Computed values

perovskite cell of 8 SrHfO3 units with 1 of its hafnium atoms replaced by carbon, stress-free cell, P1, pseudocubic setting with a ≤ b ≤ c by PBEsol on r2SCAN+rVV10 geometries (remark: not checked against measurements) => a-axis Born effective charge averaged over the C atoms 1.93 e, mean Born charge of carbon in the b direction 2.60 e, mean carbon Born dynamical charge along c 3.07 e, a-axis Born effective charge averaged over the O atoms -2.47 e, mean Born charge of oxygen in the b direction -2.50 e, mean oxygen Born dynamical charge along c -2.53 e